Computed values

compound, space group, functional, remark, result
C6H4N6, P21/c, r2SCAN+rVV10, -, m_e* (DOS) 6.3 mₑ; N_c at 300 K 4e+20 per cm³; energy offset of the second conduction band from the first 0.00 eV; m_h 4.6 mₑ; hole DOS mass m_dh 4.7 mₑ; 300 K effective density of valence-band states N_V 2.6e+20 per cm³
Cu2Mg2Sc3, Cmmm, r2SCAN, -, ΔE_f -0.14 eV per atom
AgPt3, R-3m, r2SCAN, -, "optical dielectric constant (real part, 633 nm) -16; ε″(633 nm) 20"
F11FeZr2, Ibam, r2SCAN+U shifted to the HSE06 gap, -, refractive index extrapolated to infinite wavelength 1.55; electronic dielectric constant 2.41; index of refraction at 589 nm 1.57; birefringence in the long-wavelength limit 0.030; birefringence Δn at 589 nm 0.033; Abbe number 50
PdRuTi2, P4/mmm, r2SCAN, -, Im ε_inter at ħω = 3 eV 20; Im ε_inter at ħω = 5 eV 12
AgCs2MnS4, Fddd, r2SCAN+rVV10, -, ΔE_f -0.89 eV per atom
IrLa4Ru, Cmmm, r2SCAN, -, density of states at the Fermi level 0.65 per eV per atom
Co3SnZr2, P63/mmc, r2SCAN, -, V_zz(Zr) -0.18 ×10²¹ V/m²; η_Q(Zr) 0.00; magnitude of e²qQ/h at the Zr site 0.749 MHz; highest-frequency Zr NQR line 0.225 MHz; V_zz(Co) -3.03 ×10²¹ V/m²; η_Q(Co) 0.06
As2Co2Sc, P4/nmm, r2SCAN, -, 400–700 nm absorption cross section per volume of a sphere in water in the small-particle limit 14 μm²/μm³; 700–1350 nm absorption cross section per volume of a sphere in water in the small-particle limit 6.6 μm²/μm³
Au4BaSr2, Immm, r2SCAN, -, "plasma frequency ω_p 3.61 eV; RMS Fermi velocity 5.87 ×10⁵ m/s; product of electrical resistivity ρ and carrier mean free path λ 24.3 ×10⁻¹⁶ Ω m²; ħω_p,min 3.21 eV; maximum plasma frequency 4.04 eV; ρλ along the most favorable axis 19.5 ×10⁻¹⁶ Ω m²"
Ce2GaRh2, P-1, r2SCAN, -, ρλ product along the least favorable axis 40.3 ×10⁻¹⁶ Ω m²
In2NpBr6, P21/c, r2SCAN+U, -, V_zz(In) 0.91 ×10²¹ V/m²; η_Q(In) 0.80; magnitude of e²qQ/h at the In site 17.1 MHz; highest-frequency In NQR line 2.69 MHz
AgBa2Rh3Sn4, P-4m2, r2SCAN, -, ΔE_f -0.55 eV per atom
FeNiP2Sr, I-4m2, r2SCAN, -, average Bader volume per Sr atom 18.3 Å^3; average Bader volume per Fe atom 11.6 Å^3; average Bader volume per Ni atom 12.4 Å^3; average Bader volume per P atom 21.8 Å^3
CuIrMg2O6, P21/c, r2SCAN, -, ΔE_f -1.61 eV per atom
AsBa4Br3, Cmmm, r2SCAN+rVV10, -, theoretical energy gap 0.00 eV
EuHg5, Cmmm, r2SCAN, -, "plasma frequency ω_p 4.48 eV; RMS Fermi velocity 6.42 ×10⁵ m/s; product of electrical resistivity ρ and carrier mean free path λ 16.7 ×10⁻¹⁶ Ω m²; ħω_p,min 4.10 eV; maximum plasma frequency 4.75 eV; ρλ along the most favorable axis 15.3 ×10⁻¹⁶ Ω m²"
CaMg2O6Te, R3, r2SCAN, -, effective mass of electrons 0.53 mₑ
Sc2PtCu2AuAl2, P-4m2, r2SCAN, -, ΔE_f -0.71 eV per atom
Hf2N6Ti3Zr, C2/m, r2SCAN, -, average Bader volume per Hf atom 10.6 Å^3; average Bader volume per Zr atom 10.9 Å^3; average Bader volume per Ti atom 8.2 Å^3; average Bader volume per N atom 11.9 Å^3
FeNb2S4, P-3m1, r2SCAN+rVV10, -, elastic tensor component C11 205 GPa; elastic tensor component C12 52.9 GPa; elastic tensor component C13 26.9 GPa; elastic tensor component C33 91.5 GPa; elastic tensor component C44 26.0 GPa; elastic tensor component C14 -4.2 GPa
Cs4Ag3CuF12, Im-3m, r2SCAN, -, mean atomic volume 16.9 A^3/atom
PdCu3Zn, C2/m, r2SCAN, -, ρλ product along the least favorable axis 10.0 ×10⁻¹⁶ Ω m²
CrGa2Rh4Zn, P4/mmm, r2SCAN, -, Cr 3d orbital occupancy per atom 4.8; occupied Cr 3d band center relative to the Fermi level -2.30 eV; Rh 4d orbital occupancy per atom 8.5; occupied Rh 4d band center relative to the Fermi level -2.90 eV; Zn 3d orbital occupancy per atom 10; occupied Zn 3d band center relative to the Fermi level -7.38 eV
NbNi5Zn4, P4/mmm, r2SCAN, -, elastic tensor component C11 257 GPa; elastic tensor component C12 118 GPa; elastic tensor component C13 161 GPa; elastic tensor component C33 201 GPa; elastic tensor component C44 124 GPa; elastic tensor component C66 73.8 GPa
C3In3Ta2V4, C2/c, r2SCAN, -, average Bader volume per Ta atom 14.2 Å^3; average Bader volume per V atom 10.2 Å^3; average Bader volume per In atom 22.0 Å^3; average Bader volume per C atom 11.3 Å^3
As2BaMg2, I4/mmm, r2SCAN with spin–orbit coupling, -, spin-orbit-induced spin splitting in the valence band 0.00 meV; valence-band linear Rashba/Dresselhaus spin-splitting coefficient 0.00 eV Å; conduction band spin-splitting energy 0.00 meV; spin-splitting parameter α of the conduction band 0.00 eV Å
MgNiPtZr, F-43m, r2SCAN, -, bandgap calculated with spin–orbit coupling (SOC) 0.00 eV
Hf2Ir3Si, R-3m, r2SCAN, -, V_zz(Hf) 1.25 ×10²¹ V/m²; η_Q(Hf) 0.00; magnitude of e²qQ/h at the Hf site 101 MHz; highest-frequency Hf NQR line 21.7 MHz; V_zz(Si) -2.36 ×10²¹ V/m²; η_Q(Si) 0.00
B6Mg4O12Se, I-43m, r2SCAN, -, m_e* (DOS) 0.47 mₑ; N_c at 300 K 8.2e+18 per cm³; energy offset of the second conduction band from the first 2.31 eV; m_h 3.6 mₑ; hole DOS mass m_dh 6.7 mₑ; 300 K effective density of valence-band states N_V 4.4e+20 per cm³
DyErLi2S4, P2/m, r2SCAN, 4f levels left out, theoretical direct band gap 2.37 eV
Hf6Ir5Rh, C2/m, r2SCAN, -, Hf 5d orbital occupancy per atom 2.9; occupied Hf 5d band center relative to the Fermi level -3.04 eV; Rh 4d orbital occupancy per atom 8.3; occupied Rh 4d band center relative to the Fermi level -2.77 eV; Ir 5d orbital occupancy per atom 8.0; occupied Ir 5d band center relative to the Fermi level -3.26 eV